compound  space group  case  functional  remark  result
isolated neutral Li–Mg atom pair  -  zero of energy at infinitely separated atoms, lowest electronic state obtained  scalar-relativistic PBE0  not checked against measurements  energy relative to the separated atoms at R = 0.05 Å 7509.4 eV; energy relative to the separated atoms at R = 0.07 Å 4827.3 eV; energy relative to the separated atoms at R = 0.1 Å 2908.6 eV; energy relative to the separated atoms at R = 0.125 Å 2056.6 eV; energy relative to the separated atoms at R = 0.15 Å 1516.4 eV; energy relative to the separated atoms at R = 0.2 Å 901.0 eV
ZnGaInO4  P2/m, monoclinic  Li(Zn)-Sn(Ga) complex, host with row-type Ga–Zn order, defect in charge state q = 0  r2SCAN  -  average partial charge from Bader analysis of 2 zinc atoms 2.9 Å away from the defect center 1.33 e; q_Bader(O) for one atom 2.9 Å from the defect center -1.30 e; q_Bader(O) for one atom 3.3 Å from the defect center -1.29 e; q_Bader(O) for one atom 3.5 Å from the defect center -1.30 e; q_Bader(Zn) for one atom 4.3 Å from the defect center 1.33 e; q_Bader(Ga) for one atom 4.3 Å from the defect center 1.92 e